* GaAgGe5 (No. 123): r2SCAN formation energy 0.4 eV per atom
* Al4P3Sb (P3m1): PBEsol formation energy -0.4 eV per atom
* Ba2SrMn2O8 (R-3m): LDA (remark: doubtful: it includes the strain energy of another functional's geometry) formation energy -2.6 eV per atom
* FrNS3 (No. 160): PET-MAD-S 1.6 (machine-learned potential) formation energy -0.1 eV per atom
* ScGaAl2N4 (Cm): LDA (remark: doubtful: it includes the strain energy of another functional's geometry) formation energy -1.5 eV per atom
* ordered Ba0.5Sr2.5OS2 (No. 8): SevenNet-0 (machine-learned potential) formation energy -2.3 eV per atom
* ZnAl2Te4 (P-42m): PET-MAD-S 1.6 (machine-learned potential) formation energy -0.6 eV per atom
* RhNaSe2 (No. 160): r2SCAN formation energy -0.8 eV per atom
* MoTa5N6 (No. 189): PBEsol formation energy -1.2 eV per atom
* NbTiGeC (No. 186): r2SCAN formation energy -0.8 eV per atom
* ordered Ga0.8Al0.2P0.2As0.8 (No. 160): MACE-MPA-0 (machine-learned potential) formation energy -0.4 eV per atom
* ordered GaAlTe2.5S0.5 (No. 8): HSE06+D3(BJ) (remark: doubtful: this method may have relaxed the cell to another structure than the given one) formation energy -0.5 eV per atom